Computed values

1. 3C-SiC, Ru_Si: DD-RSH-CAM (remark: less sure for a partly filled d or f shell) (+1/0) charge transition level above the VBM 0.92 eV, donor ionization energy (+1/0) 1.53 eV
2. 2H-MoS₂ (space group P6₃/mmc), Hf_Mo: DD-RSH-CAM (remark: spin-orbit coupling matters here, and is left out; less sure for a partly filled d or f shell) acceptor ionization energy (0/-1) 0.25 eV, (0/-1) charge transition level below the CBM 1.22 eV, (-1/-2) charge transition level above the VBM 0.74 eV, (-1/-2) charge transition level below the CBM 0.73 eV
3. HfZrO4 (space group Cmmm), Ga on Hf's site: HSE06 hybrid DFT (remark: a charge may not be stable; the carriers may be the host's own; the host's gap may be too narrow; not checked against measurements) (-1/-3) charge transition level above the VBM 5.22 eV, (-1/-3) charge transition level below the CBM 0.10 eV
4. sellaite (MgF₂), Clᵢ: DD-RSH-CAM (remark: a lower state may be missing; the guest may have taken a host atom's site; the carriers may be the host's own; a charge may not be stable; the host's gap may be too wide; this method missed its lab check) (+3/+2) charge transition level above the VBM 3.66 eV, (+3/+2) charge transition level below the CBM 10.55 eV, (+2/+1) charge transition level above the VBM 3.97 eV, (+2/+1) charge transition level below the CBM 10.24 eV
5. Si-I, Cᵢ, in its lowest form at each charge: DD-r2SCAN (+1/0) charge transition level above the VBM 0.30 eV, dε(+1/0)/dP, referenced to the VBM -10 meV/GPa, pressure coefficient of the depth of the (+1/0) charge transition level below the conduction band edge -7 meV/GPa; vs lab value: Si (Fd-3m): defect level above the valence band 0.27 eV (for C, interstitial C, donor (+/0))
6. Al₇BN₈ (space group Cm), Asᵢ, an ordered alloy: r2SCAN with HSE06 band edges (remark: a lower state may be missing; the host's gap may be too narrow) (-1/-2) charge transition level above the VBM 4.38 eV, (-1/-2) charge transition level below the CBM 0.71 eV
7. zinc blende InP (space group F4̄3m), Pd_In: r2SCAN+rVV10 with HSE06 band edges (remark: less sure for a partly filled d or f shell; a charge may not be stable) (-1/-2) charge transition level above the VBM 1.28 eV, (-1/-2) charge transition level below the CBM 0.13 eV
8. monoclinic HfO₂, Cu_Hf, net spin 2 μB at charge +1 and 1 μB at charge 0: HSE06 hybrid DFT (remark: the same atoms are lower as another defect; the spin is unsure; the host itself traps this carrier about as well) (+1/0) charge transition level above the VBM 0.35 eV, donor ionization energy (+1/0) 5.37 eV
9. vacancy on an outer site of N in free-standing monolayer WSi2N4: dielectric-dependent range-separated hybrid r2SCAN (remark: such values missed their lab check) (+1/0) charge transition level above the VBM 0.60 eV, donor ionization energy (+1/0) 2.66 eV, absolute (+1/0) transition level (vacuum level = 0) -5.20 eV, acceptor ionization energy (0/-1) 1.72 eV, (0/-1) charge transition level below the CBM 1.54 eV, absolute (0/-1) transition level (vacuum level = 0) -4.07 eV
10. α-quartz SiO2 (space group P3221), Fe on Si's site, in its lowest form at each charge: r2SCAN meta-GGA (remark: not checked against measurements) (+1/0) charge transition level above the VBM 0.38 eV, dε(+1/0)/dP, referenced to the VBM 63 meV/GPa, pressure coefficient of the depth of the (+1/0) charge transition level below the conduction band edge 30 meV/GPa
11. interstitial O in amorphous In-Ga-Zn oxide (In:Ga:Zn = 1:4:1), at a site where it rests at charge 0 as a peroxide ion, with O bonded to Ga at 1.92 Å, Ga at 1.95 Å, and O bonded to Ga at 2.03 Å, Zn at 2.06 Å: HSE06 hybrid DFT (remark: a learned potential made the glass; not checked against measurements, and a related check on crystals missed; one site in one model) (0/-2) charge transition level above the VBM 2.05 eV
12. zinc blende BN, Oᵢ: DD-RSH-CAM (remark: a lower state may be missing; this method missed its lab check) (+1/0) charge transition level above the VBM 1.92 eV, donor ionization energy (+1/0) 4.62 eV, (0/-2) charge transition level above the VBM 6.17 eV, (0/-2) charge transition level below the CBM 0.37 eV
13. γ-InSe, Tiᵢ: r2SCAN+rVV10 with HSE06 band edges (remark: a lower state may be missing; less sure for a partly filled d or f shell) (+2/+1) charge transition level above the VBM 1.08 eV, (+2/+1) charge transition level below the CBM 0.07 eV
14. 3C-GaP, S_P: r2SCAN with HSE06 band edges (remark: may be too deep; only probably shallow; this method missed its lab check) (+1/0) charge transition level above the VBM 2.25 eV, donor ionization energy (+1/0) 0.01 eV; vs lab value: GaP (zincblende, F-43m): defect level below the conduction band 0.104 eV (for S, donor), defect level below the conduction band 0.107 eV (for S, donor, P site)
15. B-Ta₂O₅, H_O, on the 8f site with 2 Ta neighbours at a mean 1.92 Å: r2SCAN with HSE06 band edges + a polaron self-interaction correction (remark: the host's gap is unsure; this method missed its lab check) (+1/0) charge transition level above the VBM 4.20 eV, donor ionization energy (+1/0) 0.54 eV
16. anosovite-type Ta₃N₅, Moᵢ: G0W0@r2SCAN + r2SCAN relaxation energies (remark: a lower state may be missing; less sure for a partly filled d or f shell; an unsure finite-size correction; a charge may not be stable; not converged with the cell's size; not checked against measurements) (+6/+5) charge transition level above the VBM 0.59 eV